Simulation summary

[HSE] HP2-silicon disulfide: electronic permittivity = 4.32, refractive index = 2.08, birefringence = 0.097, reflectance below the gap = 0.123, electronic polarisability = 8.57 Å³ per formula unit